Crystal, Symmetry, Case, Method, Computed smallest direct gap [eV]
Ca2Ta2O7, Fd-3m, -, LDA, 2.313
KLiSe, P4/nmm, +1.6% uniaxial strain along [100], PBEsol, 2.569